compound	case	functional	remark	F_restoring on HfF5 at t = 158.9 fs [eV/Å]	F_restoring on HfF5 at t = 187.05 fs [eV/Å]	F_restoring on HfF5 at t = 214.05 fs [eV/Å]
initially bare amorphous HfO2, then modified (O replaced by 2 F: 5.0 per nm²)	recoil ejection of HfF5 from the surface, kick along the outward normal to the group HfF5 as a whole with ligands that it shared with its neighbours, which has 1 Hf-F and 4 F-Hf bonds to the surface and whose Hf lies 1.87 Å below the highest atom, 1.19 nm² cell at 0 K, one trajectory after a recoil of 13.05 eV	r²SCAN molecular dynamics	a learned potential made the glass	0.53	0.38	0.36